{"formula": "Cs3Ag2BiBr8", "sg": "P-3m1, trigonal", "xc": "r2SCAN+rVV10", "energy above hull (E_hull) [meV per atom]": 81, "cohesive energy [eV per atom]": 2.86, "ρ [g/cm3]": 4.54, "energy of formation including the spin-orbit interaction [eV per atom]": -1.182}
{"formula": "ScNbRu2", "sg": "P4/mmm, tetragonal", "xc": "DFT (r2SCAN)", "reflectance at a wavelength of 450 nm [%]": 54, "reflectance at a wavelength of 550 nm [%]": 58, "reflectance at a wavelength of 633 nm [%]": 57, "reflectance at a wavelength of 650 nm [%]": 56}
{"formula": "Ca2Co5Si4", "sg": "Fmmm", "xc": "DFT (r2SCAN)", "average net Bader charge per Ca atom [e]": 1.40, "average net Bader charge per Co atom [e]": -0.68, "average net Bader charge per Si atom [e]": 0.15}
{"formula": "Fe2VAl", "sg": "P4/mmm", "xc": "DFT (r2SCAN)", "magnetic moment per atom [Bohr magnetons per atom]": 0.00}
{"formula": "Sc2MnNiGa4", "sg": "Amm2", "xc": "DFT (r2SCAN)", "maximum spin moment within an atomic sphere [Bohr magnetons]": 3.38}
{"formula": "Y2(CO3)3", "sg": "I213, cubic", "xc": "DFT (r2SCAN)", "mean Bader atomic volume of yttrium [Å^3]": 12.5, "mean Bader atomic volume of carbon [Å^3]": 3.3, "mean Bader atomic volume of oxygen [Å^3]": 15.3}
{"formula": "Ba3CeV2O9", "sg": "C2", "xc": "r2SCAN+U", "V–O nearest-neighbor distance [angstrom]": 1.80, "Ce–O nearest-neighbor distance [angstrom]": 2.19, "Ba–O nearest-neighbor distance [angstrom]": 2.76}
{"formula": "Ag2Au6Sn", "sg": "C2/m, monoclinic", "xc": "DFT (r2SCAN)", "ratio of absorption cross-section to particle volume for a small sphere suspended in water at wavelengths of 400 to 700 nm [μm²/μm³]": 22, "ratio of absorption cross-section to particle volume for a small sphere suspended in water at wavelengths of 700 to 1350 nm [μm²/μm³]": 2.9}
{"formula": "Ba5PtAg", "sg": "P21/m, monoclinic", "xc": "DFT (r2SCAN)", "mean atomic volume [Å^3/atom]": 48.6}
{"formula": "CsRbNaAs", "sg": "P-3m1, trigonal", "xc": "r2SCAN+rVV10", "E_form [eV per atom]": -0.48}
{"formula": "ordered Sc3Hf0.5Zr1.5", "sg": "P21/m, monoclinic", "xc": "DFT (r2SCAN)", "density of electronic states at εF [per eV per atom]": 1.12}
{"formula": "MgAgAu4Al2", "sg": "R-3m, rhombohedral", "xc": "DFT (r2SCAN)", "C11 [GPa]": 173, "C12 [GPa]": 109, "C13 [GPa]": 94.5, "C33 [GPa]": 182, "C44 [GPa]": 19.4, "C14 [GPa]": -21.3}
{"formula": "YPd2P2", "sg": "I4/mmm, tetragonal", "xc": "DFT (r2SCAN)", "density of electronic states at εF [per eV per atom]": 0.24}
{"formula": "Y4Te3Se", "sg": "Cmmm", "xc": "r2SCAN+rVV10", "real permittivity ε′ at 633 nm": -2.6, "imaginary relative permittivity (2nk) at 633 nm": 6.3}
{"formula": "HfTaAlC", "sg": "P-6m2, hexagonal", "xc": "DFT (r2SCAN)", "ratio of absorption cross-section to particle volume for a small sphere suspended in water at wavelengths of 400 to 700 nm [μm²/μm³]": 14, "ratio of absorption cross-section to particle volume for a small sphere suspended in water at wavelengths of 700 to 1350 nm [μm²/μm³]": 5.2}
{"formula": "BaPtBi2", "sg": "Cmmm", "xc": "r2SCAN+rVV10", "barium electric field gradient (Vzz) [×10²¹ V/m²]": -5.64, "EFG asymmetry parameter η at the Ba site": 0.33, "magnitude of CQ(Ba) [MHz]": 32.2, "frequency of the uppermost Ba NQR line [MHz]": 16.4, "bismuth electric field gradient (Vzz) [×10²¹ V/m²]": 50.1, "EFG asymmetry parameter η at the Bi site": 0.32}